Task: estimate the DFT-r2SCAN result for Cs2Rb2RhO4 (C2/m).
Answer: magnetic moment per atom 0.00 μ_B/atom

Task: estimate the DFT-r2SCAN result for Fe12SiB5 (Immm).
Answer: magnetic moment per atom 1.51 μ_B/atom

Q: What does r2SCAN+U give for Cs2Pu3O8(SeO3)2 (P-1)?
A: The magnetic moment per atom is 0.29 μ_B/atom.

Task: estimate the DFT-r2SCAN result for MgCo6AsP3 (P-6m2).
Answer: magnetic moment per atom 0.00 μ_B/atom

Q: What does DFT-r2SCAN give for RaCuAmS3 (Cmcm)?
A: The magnetic moment per atom is 1.00 μ_B/atom.

Task: estimate the DFT-r2SCAN result for Rb3NaCa2F9 (P-3m1).
Answer: magnetic moment per atom 0.07 μ_B/atom

Task: estimate the r2SCAN+U+rVV10 result for Fr2FeCl6 (Fm-3m).
Answer: magnetic moment per atom 0.44 μ_B/atom

Task: estimate the r2SCAN+U result for Fr2KMn2F7 (I4/mmm).
Answer: magnetic moment per atom 0.00 μ_B/atom

Task: estimate the r2SCAN+U result for NaTi2Cl6 (C2/m).
Answer: magnetic moment per atom 0.33 μ_B/atom

Q: What does r2SCAN+rVV10 give for Cs2PaU2S6 (C2/m)?
A: The magnetic moment per atom is 0.64 μ_B/atom.

Task: estimate the DFT-r2SCAN result for CaLaY4 (C2/m).
Answer: magnetic moment per atom 0.00 μ_B/atom

Task: estimate the DFT-r2SCAN result for Ca3MgNp2N6 (C2/m).
Answer: magnetic moment per atom 0.33 μ_B/atom